First-principles data

harmonic transition-state theory on r2SCAN+rVV10//rev-vdW-DF2 gives the reaction Rh(CH2CHCHCH2)(Cp)* + O* → Rh(CH2CHCHCH)(Cp)* + OH* on Rh(111) (remark: the same calculation in rev-vdW-DF2 missed its lab check on barriers; an adsorbate's ring lies on the surface, and has nearly left its metal; the slab's lower magnetic state isn't used) a base-10 logarithm of the per-site forward rate constant in s⁻¹ at 200 °C and unit coverages of -2.6, a base-10 logarithm of the per-site forward rate constant in s⁻¹ at 300 °C and unit coverages of 0.1 and a base-10 logarithm of the per-site forward rate constant in s⁻¹ at 400 °C and unit coverages of 2.0. harmonic transition-state theory on rev-vdW-DF2 gives the reaction Ru(cymene)(tmm)* → Ru(cymene)* + tmm* on Ru(0001) precovered with 1.9 tmm per nm² (1.59 nm² cell, cymene: p-cymene, tmm: trimethylenemethane) (remark: this method missed its lab check on clean surfaces' barriers; only an estimate, as no saddle converged; may be too fast, as any rise to the separated fragments isn't counted) a log10 k_fwd (s⁻¹) at 200 °C of -4.8, a log10 k_fwd (s⁻¹) at 300 °C of -1.6, a log10 k_fwd (s⁻¹) at 400 °C of 0.7 and a log₁₀ of the reaction probability per gas-surface collision at 300 °C, without blocking by the layer of -11.3. harmonic transition-state theory on rev-vdW-DF2 gives the decomposition of *CH3OH to *CH3 and *OH on PF3-modified Mo(110) (PF3 coverage 3.6 nm⁻²) (A = 1.12 nm²) (remark: this method missed its lab check on clean surfaces' barriers) a log10 k_fwd (s⁻¹) at 200 °C of 3.2, a log10 k_fwd (s⁻¹) at 300 °C of 5.1, a log10 k_fwd (s⁻¹) at 400 °C of 6.4 and a 300 °C reverse rate constant per site at unit coverages, log10(k/s⁻¹) of -12.1. harmonic transition-state theory on rev-vdW-DF2 gives the reaction IrO(EtCp)* → IrO* + (EtCp)* on Ir(211) (remark: this method missed its lab check on barriers; an adsorbate's ring lies on the surface, and has nearly left its metal; no saddle, as the path falls straight to the products) a log10 k_fwd (s⁻¹) at 200 °C of 12.2, a log10 k_fwd (s⁻¹) at 300 °C of 12.3 and a log10 k_fwd (s⁻¹) at 400 °C of 12.3.